According to PBEsol (partly with r²SCAN force constants) + T-matrix and Boltzmann transport, the Ga_Zr defect in monoclinic ZrO2 (defect charge -1, excluding free-carrier scattering, n_def = 1×10²⁰ cm⁻³, cell with a < b < c) (remark: the same calculation in r2SCAN missed its lab check on dopants that give free carriers; the defect's scattering is probably a little low; the host's anharmonic force constants fit less well than usual) has a lattice thermal conductivity κ_lat in the [100] direction at 300 K of 9.06 W/m-K, a lattice thermal conductivity along the b axis at 300 K of 10.6 W/m-K and a lattice contribution to the thermal conductivity normal to both the a and b axes at 300 K of 8.16 W/m-K.
According to PBEsol (partly with r²SCAN force constants) + T-matrix and Boltzmann transport, the In_Mg defect in B1 MgO ([defect] = 1×10²⁰ cm⁻³, q = +1, ignoring scattering from mobile carriers) (remark: the same calculation in r2SCAN missed its lab check on dopants that give free carriers; the defect's scattering is probably a little low) has a lattice contribution to thermal conductivity at 300 K including boundary scattering with Lb = 20 nm of 17.0 W/m-K, a lattice contribution to thermal conductivity at 300 K including boundary scattering with Lb = 100 nm of 25.7 W/m-K and a lattice contribution to thermal conductivity at 300 K including boundary scattering with Lb = 1000 nm of 33.2 W/m-K.
At the HSE06 (partly with r²SCAN force constants) + T-matrix and Boltzmann transport level, the Cu_Al defect in zinc-blende AlP ([defect] = 1×10²⁰ cm⁻³, q = -2, ignoring scattering from mobile carriers) (remark: the same calculation in r2SCAN missed its lab check on dopants that give free carriers) shows a κ_lat at 300 K with the defects modeled as pure mass disorder of 68.6 W/m-K.
According to PBEsol (partly with r²SCAN force constants) + T-matrix and Boltzmann transport, the Mg_C defect in 3C-SiC (charge state +4, Mg relaxed off-center, resembling an interstitial–vacancy pair, free-carrier scattering neglected) (remark: the same calculation in r2SCAN missed its lab check on dopants that give free carriers; the defect's scattering is probably a little low; may not be converged in the phonon mesh; rough, as it's largely extrapolated to long waves; from a small supercell, whose images affect the defect strongly) has a phonon thermal conductivity at 300 K and a defect density of 1 × 10²¹ cm⁻³ of 57.9 W/m-K.
According to PBEsol (partly with r²SCAN force constants) + T-matrix and Boltzmann transport, the Ge_In defect in ZB InAs (q = +1, no scattering by free electrons or holes) (remark: the same calculation in r2SCAN missed its lab check on dopants that give free carriers; the defect's scattering is probably a little low; the host's gap nearly or wholly closes in this functional) has a κph (T = 300 K, n_def = 1 × 10¹⁷ cm⁻³) of 20.8 W/m-K, a κ_lat(300 K) at a defect concentration of 1×10¹⁸ cm⁻³ of 20.7 W/m-K, a 300 K lattice thermal conductivity at a defect density of 1E19 cm-3 of 20.0 W/m-K, a kph (300 K, defect conc. 1e20 cm⁻³) of 16.4 W/m-K and a phonon thermal conductivity at 300 K and a defect density of 1 × 10²¹ cm⁻³ of 9.64 W/m-K.
According to HSE06 (partly with r²SCAN force constants) + T-matrix and Boltzmann transport, the S_O defect in argutite (GeO2) (neutral defects, 1 × 10²⁰ cm⁻³, directionally averaged) (remark: the same calculation in r2SCAN missed its lab check) has a lattice contribution to thermal conductivity at 300 K including boundary scattering with Lb = 20 nm of 13.4 W/m-K, a lattice contribution to thermal conductivity at 300 K including boundary scattering with Lb = 100 nm of 22.6 W/m-K and a lattice contribution to thermal conductivity at 300 K including boundary scattering with Lb = 1000 nm of 33.2 W/m-K.
According to r²SCAN + T-matrix and Boltzmann transport, the Si_i defect in cubic BN (charge-neutral) (remark: this method missed its lab check) has a κph (T = 300 K, n_def = 1 × 10¹⁷ cm⁻³) of 810 W/m-K, a κ_lat(300 K) at a defect concentration of 1×10¹⁸ cm⁻³ of 775 W/m-K, a 300 K lattice thermal conductivity at a defect density of 1E19 cm-3 of 577 W/m-K and a kph (300 K, defect conc. 1e20 cm⁻³) of 234 W/m-K.
At the r²SCAN + T-matrix and Boltzmann transport level, the H_i defect in diamond-cubic Ge (q = -1, no scattering by free electrons or holes) (remark: this method missed its lab check on dopants that give free carriers) shows a κph (T = 300 K, n_def = 1 × 10¹⁷ cm⁻³) of 60.4 W/m-K, a κ_lat(300 K) at a defect concentration of 1×10¹⁸ cm⁻³ of 60.0 W/m-K, a 300 K lattice thermal conductivity at a defect density of 1E19 cm-3 of 57.4 W/m-K, a kph (300 K, defect conc. 1e20 cm⁻³) of 44.3 W/m-K and a phonon thermal conductivity at 300 K and a defect density of 1 × 10²¹ cm⁻³ of 22.1 W/m-K.